First-principles data

C2H2 adsorbed on Ni(111) by rev-vdW-DF2 => minimum adsorbate–surface C–Ni distance 1.95 Å, C-H bond length of the adsorbed species 1.10 Å, adsorbate C–C bond length 1.40 Å
CH₃N(CH₂)CCHN(CH₂)CH₂ on Ni-terminated δ-Ni₂Si(100), axes b < a < c by rev-vdW-DF2 => minimum adsorbate–surface C–Ni distance 1.91 Å, longest C–N bond in the adsorbed species 1.46 Å, adsorbate C–C bond length 1.44 Å
Mo(CO)₆ adsorbate on a clean NiSi(010) substrate, space group Pnma (No. 62, standard setting), b shortest, associative (non-dissociative) adsorption at 0.89 nm⁻² by rev-vdW-DF2 (remark: the thin slab distorts; the surface is metastable, as it has a lower form; at best metastable, as a reacted form is lower in r2SCAN+rVV10; a bond of the surface opens) => shortest C-Ni bond length between adsorbate and surface 1.86 Å
hexafluoroacetylacetone (enol) adsorbed on bare NiAl(110), associative (non-dissociative) adsorption at 1.08 nm⁻² by r²SCAN+rVV10 => shortest C-Ni bond length between adsorbate and surface 2.00 Å, shortest O-Al bond length between adsorbate and surface 1.85 Å, maximum change in C–O bond length upon adsorption 0.175 Å, largest Δr(C–C) upon adsorption 0.121 Å, maximum change in C–F bond length upon adsorption 0.018 Å